Simulation summary

## Ga2TeSe (No. 187)
r²SCAN+D3(BJ) results
volume: 27.5 Å³ per atom

## Ag2SnSbTe4 (No. 10)
DFT-PBEsol results
theoretical band gap: 0.00 eV

## Mo2SSe3 (No. 2)
rMS-RPBEl results
remark: doubtful: it includes the strain energy of another functional's geometry
energy of formation: -0.50 eV per atom

## La2PtAs2 (No. 194)
PET-OMAD-S (machine-learned potential) results
bulk modulus: 87 GPa

## Sr2MnO3 (No. 15)
DFT-r2SCAN results
remark: not the ground state
mean electron mass: 0.41 electron masses

## OsAsP (No. 10)
SevenNet-l3i5 (machine-learned potential) results
energy of formation: -0.34 eV per atom

## CoAsS (No. 198)
DFT-r2SCAN results
density: 6.423 g/cm³
mean distance to the nearest neighbour: 2.286 Å
lattice constant a: 5.557 Å
shortest distance from Co to another atom: 2.284 Å
measured: density = 6.33 g/cm³ (cobaltite), a = 5.6 Å (cobaltite, cubic (NiSbS type))

## In6N4PAs (No. 156), under biaxial strain of +2% in the (0001) plane
PET-OMAD-S (machine-learned potential) results
volume: 19.3 Å³ per atom

## V5W2Cr (No. 139)
SevenNet-0 (machine-learned potential) results
remark: without LO-TO splitting
top optical phonon: 240 cm⁻¹

## AlB2 (No. 191), +2% axial strain in the [1-100] direction
HSE12 results
theoretical band gap: 0.00 eV

## TiMnCo4Si2 (No. 129)
DFT-PBEsol results
volume: 11.1 Å³ per atom

## Ca2AuCu4As3 (No. 115), under biaxial strain of +2.4% in the (001) plane
DFT-r2SCAN results
strain normal to the (001) plane: -2.586 %